Computed values

ordered Ba0.5Sr0.5CuO2 (space group Amm2), +1.6% strain along the [100] axis, no transverse cell relaxation; MACE-MPA-0 (machine-learned potential); elastic strain energy: 2.144 meV/atom; uniaxial normal stress (compression negative): 2.626 GPa
InSc3Y3N7 (space group R3m), (0001) biaxial strain, ε = -0.75%; PBEsol; elastic strain energy: 2.040 meV/atom; ⟨σ∥⟩ (tension positive): -3.244 GPa
MoHfN2 (space group P-6m2), (0001) biaxial strain, ε = +1%; PET-MAD-S 1.6 (machine-learned potential); elastic strain energy: 3.579 meV/atom; ⟨σ∥⟩ (tension positive): 5.357 GPa
ordered Ge0.9Si0.1 (space group R3m), (10-10) biaxial strain, ε = -1.5%; GFN1-xTB (tight binding); elastic strain energy: 4.525 meV/atom; ⟨σ∥⟩ (tension positive): -2.030 GPa
zinc-blende AlP (space group F-43m), +1.5% uniaxial strain along [001]; MACE-MPA-0+D3(BJ) (machine-learned potential); elastic strain energy: 1.009 meV/atom; uniaxial normal stress (compression negative): 1.093 GPa
WNb3 (space group P4/mmm), -0.8% biaxial strain in the (100) plane; PET-OMat-S (machine-learned potential); elastic strain energy: 0.935 meV/atom; ⟨σ∥⟩ (tension positive): -1.006 GPa
Ba2TiSnO6 (space group P4/mmm), -3% biaxial strain in the (001) plane; rigid-ion Morse (force field); elastic strain energy: 21.92 meV/atom; ⟨σ∥⟩ (tension positive): -9.217 GPa
MgSiO3 (space group R32), -1.2% uniaxial strain along [1-100]; PBE; elastic strain energy: 1.288 meV/atom; uniaxial normal stress (compression negative): -3.635 GPa
ordered Mg0.5Zn0.5O (space group I41/amd), -0.5% [100] uniaxial strain; PBEsol+D3; elastic strain energy: 0.091 meV/atom; uniaxial normal stress (compression negative): -1.462 GPa
cubic Ag2O (space group Pn-3m), (001) biaxial strain, ε = -0.8%; PBEsol; elastic strain energy: 0.031 meV/atom; ⟨σ∥⟩ (tension positive): -0.045 GPa
ordered Cd0.75Zn0.25S0.75Se0.25 (space group R3m), (10-10) biaxial strain, ε = +0.8%; PBEsol+D3; elastic strain energy: 0.783 meV/atom; ⟨σ∥⟩ (tension positive): 0.709 GPa
SnGe4 (space group R3m), +2.4% biaxial strain in the (010) plane; GFN1-xTB (tight binding); elastic strain energy: 10.14 meV/atom; ⟨σ∥⟩ (tension positive): 2.465 GPa
ordered Cd0.5Zn0.5Te (space group P-4m2), (001) biaxial strain, ε = -3%; bond-order (force field); elastic strain energy: 8.740 meV/atom; ⟨σ∥⟩ (tension positive): -1.570 GPa
ordered Ge0.5Si0.5O2 (space group Cmmm), (001) biaxial strain, ε∥ = +3%, ε⊥ = 0; PBE+D3; elastic strain energy: 21.34 meV/atom; ⟨σ∥⟩ (tension positive): 11.68 GPa
B1 AgCl, +3% strain along the [001] axis, no transverse cell relaxation; r2SCAN; elastic strain energy: 3.672 meV/atom; uniaxial normal stress (compression negative): 1.722 GPa
Bi2Se2Te, sheet, +0.8% in-plane biaxial strain; RPBE+D3; elastic strain energy: 0.774 meV/atom; average in-plane stress σ2D (+ tensile, − compressive): 0.608 N/m